Crystal	Space group	Method	Cell volume per atom [Å3/atom]
LuCBr	C2/m	r2SCAN+rVV10	20